DFT results

Compound; Space group; Theory; Total magnetic moment per atom [μB/atom]
As4Hg2SiSn; I-4; r²SCAN+rVV10; 0.00